DFT results

* bare a-Al2O3, surface Al atom (bonded to 4 O, and to Cl of the adsorbate; 1.0 Å below the adsorbate-free surface's top heavy atom) beside intact adsorbed ZrCl4, coverage = 0.90/nm2: PBEsol ΔSCF on r2SCAN+rVV10 geometries (remark: its lab check passed, but had no case like this; one small patch, and a learned potential made the glass; its calibration, in a metal, may not carry over; at best metastable, as a reacted form is lower) BE(Al 2p3/2) relative to E_vac of the surface prior to adsorption (single-line experimental calibration) 80.25 eV
* F/AlN(0001) at θ = 0.75 F per surface Al, surface Al atom (bonded to 3 N, and to Cl of the adsorbate; 1.8 Å below the adsorbate-free surface's top heavy atom; one of 2 alike) beside intact adsorbed SiH2Cl2, coverage = 1.00/nm2: r2SCAN ΔSCF on r2SCAN+rVV10 geometries (remark: its lab check passed, but had no case like this; the slab has an unscreened polarization field; the slab's own field lowers the top's lines by roughly 0.55 eV against the substrate's; its calibration, in a metal, may not carry over; at best metastable, as a reacted form is lower; a bond of the surface opens) BE(Al 2p3/2) relative to E_vac of the surface prior to adsorption (single-line experimental calibration) 80.43 eV